{"compound": "BaSeO4", "space_group": "P21/c", "method": "DFT-r2SCAN", "avg. Bader charge (Ba) [e]": 1.71, "avg. Bader charge (Se) [e]": 2.97, "avg. Bader charge (O) [e]": -1.17}
{"compound": "MnRu2As", "space_group": "Fm-3m", "method": "DFT-r2SCAN", "avg. Bader charge (Mn) [e]": 0.81, "avg. Bader charge (Ru) [e]": -0.36, "avg. Bader charge (As) [e]": -0.08}
{"compound": "La6PtSe5", "space_group": "C2/m", "method": "r2SCAN+rVV10", "avg. Bader charge (La) [e]": 1.58, "avg. Bader charge (Pt) [e]": -2.11, "avg. Bader charge (Se) [e]": -1.47}
{"compound": "Tl2HfO3", "space_group": "P21/m", "method": "r2SCAN+rVV10", "avg. Bader charge (Tl) [e]": 0.67, "avg. Bader charge (Hf) [e]": 2.66, "avg. Bader charge (O) [e]": -1.33}
{"compound": "Rb2NaOBr", "space_group": "P4/mmm", "method": "r2SCAN+rVV10", "avg. Bader charge (Rb) [e]": 0.78, "avg. Bader charge (Na) [e]": 0.83, "avg. Bader charge (O) [e]": -1.55, "avg. Bader charge (Br) [e]": -0.85}
{"compound": "PrCo2P2", "space_group": "I4/mmm", "method": "DFT-r2SCAN", "avg. Bader charge (Pr) [e]": 1.59, "avg. Bader charge (Co) [e]": 0.07, "avg. Bader charge (P) [e]": -0.87}
{"compound": "Na2CaP2S6·8H2O", "space_group": "C2/c", "method": "r2SCAN+rVV10", "avg. Bader charge (Na) [e]": 0.88, "avg. Bader charge (Ca) [e]": 1.68, "avg. Bader charge (H) [e]": 0.59, "avg. Bader charge (P) [e]": 1.39, "avg. Bader charge (O) [e]": -1.26, "avg. Bader charge (S) [e]": -0.94}
{"compound": "BaSrMg", "space_group": "I4mm", "method": "DFT-r2SCAN", "avg. Bader charge (Ba) [e]": 0.75, "avg. Bader charge (Sr) [e]": 0.74, "avg. Bader charge (Mg) [e]": -1.49}
{"compound": "Ti3Zn2O", "space_group": "P4132", "method": "DFT-r2SCAN", "avg. Bader charge (Ti) [e]": 1.11, "avg. Bader charge (Zn) [e]": -0.93, "avg. Bader charge (O) [e]": -1.49}
{"compound": "La3IrSn2", "space_group": "Pnma", "method": "DFT-r2SCAN", "avg. Bader charge (La) [e]": 1.38, "avg. Bader charge (Ir) [e]": -1.65, "avg. Bader charge (Sn) [e]": -1.24}
{"compound": "Sr2AgZn4Ga3", "space_group": "P-4m2", "method": "DFT-r2SCAN", "avg. Bader charge (Sr) [e]": 1.38, "avg. Bader charge (Ag) [e]": -0.50, "avg. Bader charge (Zn) [e]": -0.21, "avg. Bader charge (Ga) [e]": -0.47}
{"compound": "Y4SnSeS2", "space_group": "P2/m", "method": "DFT-r2SCAN", "avg. Bader charge (Y) [e]": 1.72, "avg. Bader charge (Sn) [e]": -1.94, "avg. Bader charge (Se) [e]": -1.57, "avg. Bader charge (S) [e]": -1.69}
{"compound": "V4NiGa", "space_group": "Cmmm", "method": "DFT-r2SCAN", "avg. Bader charge (V) [e]": 0.32, "avg. Bader charge (Ni) [e]": -0.86, "avg. Bader charge (Ga) [e]": -0.43}
{"compound": "Y4CuS3", "space_group": "Cmmm", "method": "DFT-r2SCAN", "avg. Bader charge (Y) [e]": 1.71, "avg. Bader charge (Cu) [e]": -1.93, "avg. Bader charge (S) [e]": -1.64}
{"compound": "Mn3FeN3", "space_group": "P63/mmc", "method": "DFT-r2SCAN", "avg. Bader charge (Mn) [e]": 1.27, "avg. Bader charge (Fe) [e]": 0.85, "avg. Bader charge (N) [e]": -1.55}
{"compound": "Y4GaSb", "space_group": "C2/c", "method": "DFT-r2SCAN", "avg. Bader charge (Y) [e]": 1.14, "avg. Bader charge (Ga) [e]": -2.28, "avg. Bader charge (Sb) [e]": -2.28}